According to transition-state theory on r²SCAN+rVV10, the reaction Si-O + CH3OH → Si-OCH3 + H-O of one molecule with one Si-O bond in amorphous phase of Zn₂SiO₄ (at a representative 1.66 Å Si–O bond, with the attacked Si coordinated by 4 O, and the leaving O by 2 Si and 1 Zn at 120° and 121° to that bond) (remark: not checked against measurements; a learned potential made the glass; other bonds change too; the search is unsure in glasses with a metal; includes a lasting rearrangement of the glass; a higher saddle may lie on the way; no tunnelling or back reaction) has a log10 per-bond rate (s⁻¹, equilibrated with 1 bar of gas, 400 °C) of -21.4 and a log10 per-bond rate (s⁻¹, equilibrated with 1 bar of gas, 900 °C) of -11.0.
According to transition-state theory on r²SCAN+rVV10, the reaction Si-H + H2S → Si-SH + H2 of one molecule with one Si-H bond in a-Si:H supercell of composition H₁₂Si₁₀₈ (hydrogen atomic fraction 10%) (at a representative 1.49 Å bond whose attacked Si binds 2 H and 2 Si and whose leaving H binds 1 Si) (remark: not checked against measurements; a learned potential made the glass; some cells of the glass have a lower form; no tunnelling or back reaction) has a log10 per-bond rate (s⁻¹, equilibrated with 1 bar of gas, 400 °C) of -7.0 and a log10 per-bond rate (s⁻¹, equilibrated with 1 bar of gas, 900 °C) of -1.6.
According to transition-state theory on r²SCAN+rVV10, the reaction Al-O + H2O → Al-OH + H-O of one molecule with one Al-O bond in amorphous LaAlO3 (at one 1.78 Å bond picked as typical, with the attacked Al bonded to 4 O, and the leaving O to 2 Al and 1 La at angles of 114° and 122° to the bond) (remark: not checked against measurements; a learned potential made the glass; other bonds change too; the search is unsure in glasses with a metal; no tunnelling or back reaction) has a log10 per-bond rate (s⁻¹, equilibrated with 1 bar of gas, 400 °C) of -3.9 and a log10 per-bond rate (s⁻¹, equilibrated with 1 bar of gas, 900 °C) of -0.2.
At the transition-state theory on r²SCAN+rVV10 level, the reaction Si-O + NH3 → Si-NH2 + H-O of one molecule with one Si-O bond in amorphous phase of La₂Si₂O₇ (at one 1.64 Å bond selected for low product energy, attacked Si coordinated by 4 O, leaving O by 1 Si and 2 La, its other bonds at 86° and 165° to the breaking bond) (remark: not checked against measurements; a learned potential made the glass; other bonds change too; may be several orders of magnitude too high; the search is unsure in glasses with a metal; rough, as the saddle's unstable mode wasn't resolved; no tunnelling or back reaction) shows a log10 per-bond rate (s⁻¹, equilibrated with 1 bar of gas, 25 °C) of -35.2.
At the transition-state theory on r²SCAN+rVV10 level, the reaction Ge-Ge + NH3 → Ge-NH2 + H-Ge of one molecule with one Ge-Ge bond in amorphous GeSe (at one 2.64 Å bond picked as typical, with the attacked Ge bonded to 2 Se and 1 Ge, and the leaving Ge to 2 Se and 2 Ge at angles of 109°, 111° and 131° to the bond) (remark: not checked against measurements; a learned potential made the glass; other bonds change too; may be several orders of magnitude too high; includes a lasting rearrangement of the glass; no tunnelling or back reaction) shows a log10 per-bond rate (s⁻¹, equilibrated with 1 bar of gas, 25 °C) of -32.4.
At the transition-state theory on r²SCAN+rVV10 level, the reaction Al-N + NH3 → Al-NH2 + H-N of one molecule with one Al-N bond in amorphous phase of Al₃O₃N (scission of one typical 1.91 Å bond, first shell of attacked Al: 1 O + 3 N, of departing N: 4 Al, Al–N–Al angles involving this bond 87°, 113° and 114°) (remark: not checked against measurements; a learned potential made the glass; other bonds change too; the search is unsure in glasses with a metal; the attacked bond doesn't fully break; no tunnelling or back reaction) shows a log10 per-bond rate (s⁻¹, equilibrated with 1 bar of gas, 400 °C) of -21.0 and a log10 per-bond rate (s⁻¹, equilibrated with 1 bar of gas, 900 °C) of -10.1.
According to transition-state theory on r²SCAN+rVV10, the reaction Mg-O + H2 → Mg-H + H-O of one molecule with one Mg-O bond in amorphous phase of MgSiO₃ (at a 2.02 Å bond chosen for low product energy, attacked Mg: 5 O, leaving O: 1 Si + 2 Mg at 91° and 137° to the bond) (remark: not checked against measurements; a learned potential made the glass; other bonds change too; may be several orders of magnitude too high; the search is unsure in glasses with a metal; counted from a lower form of the glass; no tunnelling or back reaction) has a log10 per-bond rate (s⁻¹, equilibrated with 1 bar of gas, 25 °C) of -31.9.
According to transition-state theory on r²SCAN+rVV10, the reaction Zr-O + NH3 → Zr-NH2 + H-O of one molecule with one Zr-O bond in amorphous phase of Zr₂Al₂O₇ (one selected 2.03 Å bond with a low TS and a low product, the attacked Zr bonded to 7 O, the leaving O bonded to 1 Al and 2 Zr at 104° and 129° to the bond) (remark: not checked against measurements; a learned potential made the glass; other bonds change too; may be several orders of magnitude too high; the search is unsure in glasses with a metal; the attacked bond doesn't fully break; no tunnelling or back reaction) has a log10 per-bond rate (s⁻¹, equilibrated with 1 bar of gas, 25 °C) of -14.3.